Simulation summary

formula	system	functional	remark	result
amorphous Si₄₀O₄₀N₁₈C₁₀H₁₄ cell representing SiOCN with 11 at.% H	reaction Si-C + H2S → Si-SH + H-C of one molecule with one Si-C bond, a single Si–C bond of 2.03 Å picked for a low-lying TS, where the attacked Si has 1 O, 1 N and 2 C neighbours and the leaving C has 4 Si, inclined at 99°, 115° and 116° to the bond	r2SCAN+rVV10	the glass is a bond-switching model; the highest of 2 saddles	transition-state ΔZPE with respect to the free molecule and the bare glass -0.01 eV
H-precovered GaN(0001)	reaction GeH4(g) + H* → GeH3* + H2(g) (exchange with a surface group; the molecule's H atom bonds to the surface group's H atom, and the rest of the molecule stays on the surface) at a surface Ga atom, H coverage of 3/4 monolayer, surface supercell of 1.05 nm²	r2SCAN+rVV10	-	difference in zero-point energy between the transition state and the separated reactants -0.04 eV